Calculated properties

InGaZnO$_4$ in a low-density amorphous state at 5.53 g/cm³, O atom (bonded to 4 Ga at 1.89 to 2.07 Å), pristine, quenched model 7 | DFT (r2SCAN) (remark: such values missed their lab check; a learned potential made the glass) | quadrupole coupling C_Q of ¹⁷O: -2.24 MHz | field-gradient asymmetry η: 0.72